DFT results

When a slab model of the orthorhombic Pca21 Hf$_{0.5}$Zr$_{0.5}$O$_2$ (001) surface (free-standing, 4 cation layers) (spontaneous polarization along c, Hf/Zr/Hf/Zr plane sequence, 2 H$_2$O/26 Å² adsorbed on each face, 1 H⁺/26 Å² shifted from the + face to the − face) is calculated with PBEsol on r²SCAN+rVV10 geometries (remark: not checked against measurements; rough, as the bare film leaves this phase), the energy change per cell on H$_2$O uptake, relative to the bare film (negative if favourable) is -5.772 eV.

We ran PBEsol on r²SCAN+rVV10 geometries on a slab model of the orthorhombic Pca21 HfO$_2$ (001) surface (free-standing, 6 cation layers) (c-axis polarization, per 26 Å² cell: 1 extra F⁻ on the positive side, 1 extra H⁺ on the negative side) (remark: not checked against measurements; rough, as the bare film leaves this phase) and found that its HF adsorption energy per pair of charges placed on the faces, relative to the clean slab (negative if exothermic) is -0.941 eV.

When a slab model of the orthorhombic Pca21 ZrO$_2$ (101) surface (free-standing, 12 cation layers) ([001] polar axis, 1×2 in-plane supercell, 1 extra O²⁻ on the positive surface and 1 missing from the negative surface per 74 Å²) is calculated with r²SCAN on r²SCAN+rVV10 geometries (remark: not checked against measurements; rough, as the bare film leaves this phase), the (E − E$_{bare}$)/N for N charge pairs placed on the film's surfaces is -1.148 eV.